optPBE-vdW gives HfTiGe (#139) (remark: doubtful: it includes the strain energy of another functional's geometry) a formation energy of -0.64 eV per atom.
SG4 predicts that the neutral gallium vacancy (site 2 of 4) in In4Ga4As3Sb5 (#1) (calculated in a cell of 32 atoms) has a calculated gap between filled and empty levels of 0.000 eV.
PET-OMAD-S (machine-learned potential) gives Li2SrAsH (#63) a formation energy of -0.78 eV per atom.
PET-OMat-S (machine-learned potential) gives gallium on the aluminum site in Y4AlS3 (#65) (substitution level 1/4) a substitution energy of -0.91 eV.
rVV10 gives a 2D slab of ScSe2 (#2) (2-layer stack) a cleavage energy of 0.44 J/m².
r2SCAN+SOC gives the (11-20) face of SrPtSb (#187) (6.8 Å thick film) a density of states within about 0.2 eV of the Fermi level of 0.773 states/eV per atom.
PET-OMat-S+D3(BJ) (machine-learned potential) predicts that the (100) surface of K2NaNbSe4 (I-42m) (15.9 Å film) (remark: doubtful: the cells may differ in a second way, such as a distortion that only some of them made, so their differences needn't come from the stated change) has a surface energy of 0.32 J/m².
optPBE-vdW predicts that a (001) slab of ScZr8 (~9 Å thick) has a density of states within about 0.2 eV of the Fermi level of 1.923 states/eV per atom.
r2SCAN meta-GGA gives cadmium on the silicon site (site 2 of 2) in SiO2 (silicon dioxide) (#72) (8.33% Cd doping) a reflectance at 589 nm of 3.037 %, a refractive index at 589 nm of 1.394, an extinction coefficient at 589 nm of 0.140, a refractive index at 193 nm of 1.674 and an extinction coefficient at 193 nm of 0.089.
r2SCAN meta-GGA predicts that the (110) face of La3ZnIn2 (#123) (8.0 Å thick film) has a surface energy of 0.86 J/m².
r2SCAN meta-GGA gives antimony on the sulfur site (next to 4 Zn) in Mg3Zn4S2Se5 (#160) (substitution level 1/6) a substitution energy of 2.76 eV.
r2SCAN+rVV10 predicts that strontium on the cesium site in Cs2RuCl6 (cesium hexachlororuthenate) (#225) (substitution level 1/8) (remark: doubtful: the cells may be in different spin or electronic states, so their differences needn't come from the stated change) has a largest spin moment on one atom of 1.333 μB.
WC gives Cd2TaNbO7 (#8) (remark: doubtful) a hole mass (harmonic mean over directions) of 1.681 m_e.
LC-ωPBE predicts that Cd3Hg2S4Se (#22) has a calculated widest gap near the Fermi level of 5.673 eV and a calculated gap between filled and empty levels of 5.673 eV.
rVV10 predicts that HgGaTeI (#156) has a volume of 34.4 Å³ per atom.
DFT (PBEsol) predicts that ZrTiMo2C4 (C2/m) has a volume of 10.6 Å³ per atom.
DFT (PBEsol) gives the (110) face of KTlCl2 (#225) (5.3 Å thick film) an ionization energy of 5.63 eV.
vdW-DF-cx gives a neutral Te vacancy (site 3 of 3) in Pb6SeTe5 (Pmmm) (24-atom cell, from the pure elements) (remark: doubtful: it includes the strain energy of another functional's geometry) a formation energy of 2.35 eV.
DFT-LDA gives the (10-10) face of PdNi5 (#164) (4.4 Å thick film) a magnetic moment of 0.66 μB per atom.
DFT (PBEsol) predicts that MoFe2Pt3 (#123) has a volume of 13.9 Å³ per atom.
r2SCAN+rVV10 predicts that Sb substituting for Ge in GeAs2Te4 (R-3m) (1 in 4) has a lattice constant a of 4.124 Å, a lattice constant c of 40.03 Å, a mean distance from the doped site to its 6 nearest neighbours of 3.024 Å and a change in volume per atom of 1.167 %.
PBE0 gives oxygen on the sulfur site (next to 2 Cd, 1 Cu and 1 Ga) in CuCdGaS3 (#8) (substitution level 1/18) a calculated widest gap near the Fermi level of 2.060 eV and a calculated gap between filled and empty levels of 2.060 eV.
DFT (PBEsol) gives the (10-10) face of Al3AsSb2 (#186) (11.0 Å thick film) an ionization energy of 4.82 eV.
BEEF-vdW predicts that Ta5GaB2 (Fmmm) has a density of states within about 0.4 eV of the Fermi level of 0.478 states/eV per atom.
DFT (PBEsol) predicts that Sb substituting for Te (3-fold site) in In2Te3 (Cm) (1 in 21) has a substitution energy of 0.70 eV.
BEEF-vdW gives MgYCu2 (#225) a density of states within about 0.4 eV of the Fermi level of 0.667 states/eV per atom.
HSE06 hybrid DFT predicts that the (010) face of InAuNiSn (#12) (4.1 Å thick film) has a density of states within about 0.2 eV of the Fermi level of 0.339 states/eV per atom.
r2SCAN meta-GGA predicts that the (100) face of Y4SiGeS2 (#119) (14.1 Å thick film) has a mean distance to the nearest neighbour of 2.812 Å, a distance between the film's outermost nuclei of 11.63 Å and a shortest distance between two atoms of 2.749 Å.
GW (G0W0 from r2SCAN) gives In2Ga2Al3N7 (#160) a calculated widest gap near the Fermi level of 1.862 eV and a calculated gap between filled and empty levels of 1.862 eV.
PET-OMat-S (machine-learned potential) predicts that manganese on the chromium site in TaNb2CrN2 (#129) (substitution level 1/8) has a substitution energy of 0.06 eV.
DFT (PBEsol) predicts that niobium on the aluminum site in D0c Pt3Al (12.5% Nb doping) has a density of states within about 0.4 eV of the Fermi level of 0.523 states/eV per atom.
r2SCAN meta-GGA gives the (110) face of CaC4O4 (calcium squarate) (#141) (9.7 Å thick film) a surface energy of 0.43 J/m².